First-principles data

Task: estimate the r2SCAN+rVV10 result for a C atom (bonded to 3 H and C; one of 2 alike) of intact adsorbed AlMe2(OiPr) on pristine (0001) facet of β-phase Si3N4 (coverage 0.67 per nm²) (remark: the surface is metastable, as it has a lower form; at best metastable, as a reacted form is lower).
Answer: length of the C–H bond 1.09 Å, carbon–carbon bond length 1.51 Å and Δz above the uppermost heavy atom of the adsorbate-free surface 3.0 Å

Task: estimate the HSE06 result for oxygen vacancy in amorphous In–Ga–Zn–O (In:Ga:Zn = 2:3:1) (mean over 3 sites with 2 In + 2 Ga around the O site, Fermi level at the conduction band minimum, against ½O2) (remark: a learned potential made the glass; not checked against measurements).
Answer: E_form, charge state +2 3.68 eV

Task: estimate the TASK result for a substitutional carbon defect (C_Si) near the SiO2-on-SiC interface (4H polytype, (1-100) plane) (1.3 Å into the 4H-SiC from interface 2, at a site bonded to 3 C + 1 O) (remark: one site in one model; includes a wider rearrangement of the stack; its rebonding leaves an atom further out short of a bond; the same calculation in HSE06 missed its lab check).
Answer: effective correlation energy U_eff at charge state +1 1.61 eV

Q: What does HSE06 ΔSCF on r2SCAN+rVV10 geometries give for an N atom (in C8H26N4Zr; bonded to 2 C and Zr; one of 2 alike) of reacted Zr(NMe2)4 (turned into C8H26N4Zr (with H2 from the slab, on O)) on hydroxylated m-HfO2(001) slab with 7.6 bridge-bonded OH per nm² of surface (coverage 0.95 per nm²) (remark: its lab check passed, but had no case like this; other products may be lower)?
A: The N 1s core-level binding energy (CLBE, from the surface's pre-adsorption vacuum level, aligned to one measured peak) is 403.12 eV.

Q: What does ωB97M-V//ωB97X-D3(BJ) (ωB97X-V for some structures) give for the gas-phase reaction MoO2(acac)2 + cyclo[NHSiH2NHSiH2] → MoO2(cyclo[NSiH2NHSiH2])(acac) + Hacac (second reactant: a molecular model of a silazane ring of two Si; surface modeled: silicon nitride; Hacac: acetylacetone (enol), acac: acetylacetonate)?
A: The Eckart tunnelling factor κ at 100 °C for the highest TS is 1, the Eckart tunnelling factor κ at 200 °C for the highest TS is 1, the Eckart tunnelling factor κ at 300 °C for the highest TS is 1 and the Eckart tunnelling factor κ at 400 °C for the highest TS is 1.

Task: estimate the harmonic transition-state theory on r2SCAN+rVV10//rev-vdW-DF2 result for the reaction IrCp(CO)2* + O* → IrCp(CO)* + CO2* on Ir(211) precovered with 7.7 O per nm² (1.82 nm² cell) (remark: the same calculation in rev-vdW-DF2 missed its lab check on clean surfaces' barriers; an adsorbed state may be short-lived; the barrier may be too low, as DFT didn't follow the whole path; DFT didn't follow the whole path; may be too fast, as any rise to the separated fragments isn't counted).
Answer: log10 of the site-normalized forward rate constant in s⁻¹ at unit coverages, 200 °C -7.2, log10 of the site-normalized forward rate constant in s⁻¹ at unit coverages, 300 °C -3.7 and log10 of the site-normalized forward rate constant in s⁻¹ at unit coverages, 400 °C -1.3

Q: What does RPBE ΔSCF on r2SCAN+rVV10 geometries give for an N atom (in C12H30N4W; bonded to 2 C and W, and to Ta of the surface) of reacted W(NtBu)2(NMe2)2 (split into C10H24N3W (on N and Ta) and C2H6N (on Ta)) on uncovered, distorted (100) face of TaN in its cubic phase (coverage 0.65 per nm²) (remark: its lab check passed, but had no case like this; the thin slab distorts; the surface is metastable, as it has a lower form; the slab is probably too thin, so it may be 0.4 eV off; other products may be lower)?
A: The binding energy of the N 1s photoemission line (zero at the Fermi level, calibrated using one measured line) is 398.75 eV and the N 1s BE shift from the substrate signal is 0.30 eV.

Task: estimate the B3LYP-D4/C-PCM result for the TS3 structure on the aqueous-phase pathway for Si–Ge scission of Si(GeH3)(OH)2-GeH3 (a molecular model of SiGe) by the HF2⁻ anion (2 further explicit waters, etchant at 1 mol/L, associative path; at this point: 3 H transfers).
Answer: distance between the central Si and the leaving Ge 4.118 Å and magnitude of the imaginary vibrational frequency 1306 cm⁻¹

Q: What does HSE06 give for a Si monovacancy near the interface between SiO2 and Si(111) (4.9 Å into the Si from interface 1, at a site bonded to 4 Si) (remark: one site in one model; a nearby site is lower; a lower state of another sort isn't counted; this method missed its lab check)?
A: The vertical trap level ET − EV(Si) for charge 0 → -1 is 1.01 eV, the lattice relaxation energy following the vertical 0 → -1 transition is 0.20 eV, the vertical trap level ET − EV(Si) for charge -1 → 0 is 0.64 eV, the lattice relaxation energy following the vertical -1 → 0 transition is 0.17 eV and the mass-weighted atomic displacement on charge capture or emission, ΔQ (0/-1) is 2.6 amu^½ Å.

Q: What does B2GP-PLYP-D3(BJ)//ωB97X-D3(BJ) give for gaseous YEt2(NH2) (name: amidodiethylyttrium) (remark: not checked against measurements)?
A: The vertical ionisation energy (VIE) is 7.64 eV, the IE_ad (rearranged cation structure) is 6.95 eV, the adiabatic EA (anion rearranges during geometry optimization) is 0.41 eV and the E(neutral) − E(anion) at the rearranged anion geometry is 0.76 eV.

Q: What does r2SCAN molecular dynamics give for the recoil ejection of O from the surface of initially adsorbate-free Al(111) slab with O added at an areal density of 10.9 nm⁻² (kick along the outward normal to the O atom, which has 3 O-Al bonds to the surface and lies 0.02 Å below the highest atom, 0.83 nm² cell at 0 K, one trajectory after a recoil of 10.81 eV)?
A: The kinetic energy of O along the surface normal at t = 57.97 fs is 1.11 eV and the kinetic energy of O along the surface normal at t = 73.2 fs is 0.88 eV.

Task: estimate the r2SCAN result for interstitial Na at the C core of the Frank partial of vacancy type in SiC in P63mc (4H polytype, Burgers vector 1/4[0001], line along ⟨11-20⟩, fault plane (0001), lowest core structure found, one defect per 12.3 Å of line).
Answer: dNN(Na) at the dislocation core, q = 0 2.29 Å, Löwdin atomic charge of Na at the dislocation core (defect charge state 0) 0.80 e, distance from the dislocation core center to the most stable site, q = 0 2.8 Å and excess Voronoi volume of its most stable site in the clean dislocation core, for charge state 0 7.0 %

Task: estimate the r2SCAN with semicore states result for an O atom (bonded to 2 In and 2 Zn at 1.98 to 2.21 Å) in amorphous In-Ga-Zn oxide (In:Ga:Zn = 3:2:1) (defect-free, quenched sample 6) (remark: such values missed their lab check; a learned potential made the glass).
Answer: ¹⁷O C_Q -1.85 MHz

Task: estimate the LDA on r2SCAN+rVV10 geometries result for a freestanding (-111)-oriented monoclinic HfO2 (P21/c) thin film with a thickness of 6 cation layers (bare, doped with 2 Nd for Hf and 1 O vacancy per 44 Å² cell, dopants in the second cation layer) (remark: not checked against measurements; includes a move of the O vacancy to the surface).
Answer: Nd doping energy relative to hexagonal Nd2O3 as reactant and monoclinic HfO2 as product 0.306 eV per Nd and doping-induced change in the vacuum level difference (dopant-side surface minus opposite surface) -0.12 eV

Q: What does r2SCAN+rVV10 give for the reaction Hf-O + NH3 → Hf-NH2 + H-O of one molecule with one Hf-O bond in Hf2Si2O5N2 glass (at one 2.02 Å bond picked for a low transition state, with the attacked Hf bonded to 6 O, and the leaving O to 2 Hf at an angle of 104° to the bond) (remark: barely checked against measurements; a learned potential made the glass; other bonds change too; probably about 0.2 eV too low, to judge by coupled cluster on molecules; the search is unsure in glasses with a metal; includes a lasting rearrangement of the glass)?
A: The ETS (vs. free gas + empty glass) is -0.18 eV.

Task: estimate the PBEsol on r2SCAN geometries result for migration of the chromium interstitial in IrO2 in P42/mnm, no. 136 (remark: not checked against measurements).
Answer: energy barrier for migration parallel to [001] 0.45 eV, 3D migration barrier 1.99 eV and transition-state solution energy of Cr, highest saddle, vs. elemental bulk Cr 1.73 eV

Q: What does binary-encounter-Bethe (BEB) theory on Hartree-Fock orbitals with an ωB97M-V threshold give for gaseous Fe(cod) (name: (1,5-cyclooctadiene)iron) (remark: not checked against measurements; spin-contaminated)?
A: The electron-impact total ionization cross section (TICS) at 8 eV is 0.484 Å², the electron-impact total ionization cross section (TICS) at 10 eV is 1.40 Å², the electron-impact total ionization cross section (TICS) at 12 eV is 2.45 Å², the electron-impact total ionization cross section (TICS) at 15 eV is 4.85 Å², the electron-impact total ionization cross section (TICS) at 20 eV is 9.53 Å² and the electron-impact total ionization cross section (TICS) at 30 eV is 16.4 Å².

Task: estimate the r2SCAN+rVV10 result for tetragonal (P42/nmc) Hf0.25Zr0.75O2 with Ba on 3.12% of the cation sites and compensating vacancies on 1.56% of the O sites (stress-free, one quasi-random Zr24Hf7BaO63 cell) (remark: not checked against measurements).
Answer: short lattice constant of the pseudocubic cell 5.104 Å, middle pseudocubic lattice parameter 5.111 Å and longest cell edge in the pseudocubic setting 5.192 Å

Task: estimate the DD-PBE0 on HSE06 geometries result for a gallium antisite on the arsenic site neighboring a gallium antisite on the arsenic site (Ga_As–Ga_As) in cubic GaAs (charge +1, spin 1/2, about Cs symmetry, nucleus: Ga with 3 As at 2.44 to 2.46 Å and 1 Ga at 2.56 Å, 2.56 Å from the atom with the most spin, mean of 2 alike) (remark: the ground state is unsure; the isotropic part lacks core polarization).
Answer: ⁶⁹Ga isotropic hyperfine coupling 154 MHz and anisotropic part (A∥ − a_iso)/2 of the ⁶⁹Ga hyperfine interaction 37.7 MHz

Task: estimate the harmonic transition-state theory on optB88-vdW//rev-vdW-DF2 result for the reaction Ru(acac)3* + O* → Ru(CH3C(O)CHC(CH2)O)(acac)2* + OH* on Ru(0001) precovered with 5.0 O per nm² (1.59 nm² cell, acac: acetylacetonate) (remark: the same calculation in rev-vdW-DF2 missed its lab check on clean surfaces' barriers; may be too fast, as any rise to the separated fragments isn't counted).
Answer: log10 of the site-normalized forward rate constant in s⁻¹ at unit coverages, 200 °C 3.3, log10 of the site-normalized forward rate constant in s⁻¹ at unit coverages, 300 °C 5.0 and log10 of the site-normalized forward rate constant in s⁻¹ at unit coverages, 400 °C 6.1

Task: estimate the r2SCAN + a Boltzmann size-effect model result for CaAu2 in Imma ((100) top surface, current in that plane and perpendicular to [010], single crystal with fully diffuse surfaces) (remark: not checked against measurements; its bulk resistivity comes from a calculation that missed its lab check).
Answer: electrical resistivity at T = 295 K for a square cross-section interconnect line with 5 nm width 41.2 μΩ·cm, electrical resistivity at T = 295 K for a square cross-section interconnect line with 10 nm width 26.7 μΩ·cm and electrical resistivity at T = 295 K for a square cross-section interconnect line with 20 nm width 19.2 μΩ·cm

Q: What does r2SCAN+rVV10 give for the reaction Sb(CH3)3(g) → Sb(CH3)2* + CH3* (dissociative adsorption; Sb(CH3)2 goes to the P atom and CH3 to the In atom) at two top atoms that face each other across a trough (bare In and bare P) on pristine InP(110) (1.47 nm² cell)?
A: The change in the supercell dipole moment along the outward surface normal from the pre-reaction surface to the TS is 0.38 e Å and the dipole change Δp along the outward normal, adsorbed products vs. surface before the step is 0.33 e Å.

Q: What does r2SCAN+rVV10 give for the band of the bend of GaH bonded to three N (mixed with the antisymmetric Ga-N stretch of NH bonded to three Ga; skeletal bend at NH bonded to three Ga; one mode per cell) at the reacting site before the step H* + H* → H2(g) (at two bonded surface atoms (Ga-H and N-H)) on otherwise clean GaN(10-10) (1.3 nm² cell)?
A: The weight of the assigned motion in the band is 42 %.

Task: estimate the binary-encounter-Bethe (BEB) theory on G0W0 levels//ωB97X-D3(BJ) result for gaseous NFCl (name: chlorofluoronitrogen) (remark: not checked against measurements).
Answer: electron energy at the ionization cross section maximum 91 eV

Q: What does ωB97M-V/C-PCM//B3LYP-D4 give for the aqueous Al(OH)2(H2O)-OAl(OH)2(H2O) + H2PO4⁻ reaction (Al–O cleavage, Al2O3 cluster model) (3 further explicit waters, etchant at 1 mol/L, a path on which the metal first binds the new group) (remark: this method missed its lab check; the metal has fewer neighbors than in many solids, so may react far more easily than its film; the metal may hold too few waters; ωB97M-V's barriers on metals are below measured ones; forms with a further bridge, which can be much lower, were left out)?
A: The maximum Gibbs energy rise from the reactants or any minimum to a later transition state at 25 °C is 35.6 kJ mol⁻¹ and the log10 of the reaction rate per bond in 1/s from the Eyring equation at 25 °C with 1 M etchant is 6.6.

Task: estimate the LAK on r2SCAN geometries result for Si-doped AlAs (F-43m, 3.4×10²⁰ cm⁻³, 1.56% of Al sites substituted) (periodic array of neutral dopants, at the undoped r2SCAN lattice, no spin-orbit coupling) (remark: the same calculation in HSE06 missed its lab check).
Answer: theoretical bandgap shift of the undoped host with the same number of added electrons and a uniform compensating background 0.000 eV, optical mass of the pristine host at the same free-electron density with compensating jellium 0.404 m_e and unscreened Drude plasma energy with the dopants replaced by jellium at the same free-electron density 1.08 eV

Task: estimate the HSE06 result for interstitial oxygen near the interfaces of a HfO2/SiO2 bilayer dielectric on Si(001) (0.6 Å into the Si from interface 1, the upper (001) face of Si against SiO2, bonded to 2 Si at charge 0, bonded to 2 Si at charge -2) (remark: one site in one model; one charge is only metastable; its rebonding leaves an atom further out short of a bond; the defect moves or rebonds away from this site; not converged with the cell's size; its depth differs with its charge; this method missed its lab check).
Answer: trap energy ET − EV for the 0/-2 transition, referenced to the Si valence band 2.41 eV, EC − Et (0/-2, Si) -1.28 eV, 0/-2 CTL referenced to the VBM of amorphous SiO2 6.26 eV, thermodynamic transition level (0/-2), energy below the conduction band minimum of amorphous SiO2 1.21 eV, 0/-2 CTL referenced to the VBM of amorphous HfO2 5.60 eV and thermodynamic transition level (0/-2), energy below the conduction band minimum of amorphous HfO2 -0.05 eV

Task: estimate the ωB97M-V//ωB97X-D3(BJ) result for the reactant complex of the gas-phase ligand exchange Pt(CH2CHCH2)2 + BH3 → PtH(CH2CHCH2) + BH2CH2CHCH2 (singlet) (remark: not checked against measurements).
Answer: relative enthalpy ΔH at 298 K (isolated reactants taken as zero) -41.1 kJ mol⁻¹

Task: estimate the r2SCAN+rVV10//rev-vdW-DF2 result for the reaction HCOOH* → HCO* + OH* on Rh(111) precovered with 2.5 Me-amd per nm² (1.57 nm² cell, Me-amd: N,N'-dimethylacetamidinate) (remark: the same calculation in rev-vdW-DF2 missed its lab check on clean surfaces' barriers; the barrier may be too high, as the path starts above the reactants' lowest state; the slab's lower magnetic state isn't used; the clean surface's value is doubtful; the clean surface's cell may differ in width).
Answer: change in transition-state energy from the clean surface, with both energies relative to the gas -0.15 eV

Q: What does r2SCAN give for Cu on Hf's site in HfZrO4 in Cmmm?
A: The Q_Bader(Cu), q = 0 is 1.52 e, the Q_Bader(Cu), q = -1 is 1.49 e, the Q_Bader(Cu), q = -2 is 1.28 e and the Q_Bader(Cu), q = -3 is 0.87 e.

Task: estimate the RPBE result for a regular Al-O bond near the interface of amorphous Al2O3 on monolayer WSe2 (1.8 Å into the amorphous Al2O3 from interface 1, total charge 0, reaction: among the atoms of Al-O + HF, a step that breaks Al-O and O-H and forms Al-F and O-H) (remark: one path at one site in one model; may include a change elsewhere in the stack; not checked against measurements).
Answer: initial-state energy, EIS, with the lone neutral site and HF in the gas phase as the energy zero -0.53 eV and energy of the reaction-path end point relative to the neutral site and HF at infinite separation 0.05 eV

Task: estimate the r2SCAN+rVV10 result for the band of the symmetric Ge-H stretch of GeH3 bonded to Si (one mode per cell) at the reacting site after the step Ge2H6(g) → GeH3* + GeH3* (at the two atoms of one dimer (bare Si and bare Sn)) on otherwise hydrogen-saturated 2×1 silicon (001) surface (2.4 nm² cell) (remark: the product may have lower forms).
Answer: harmonic vibrational frequency 2113 cm⁻¹, 0→1 transition wavenumber (Morse oscillator estimate) 2035 cm⁻¹ and harmonic frequency ω of the deuterated analog (D for H) 1497 cm⁻¹